First-principles data

Mg2Pd intermetallic in P6_222, No. 180 by PET-OMat-S (machine-learned potential) → heat of formation -0.52 eV/atom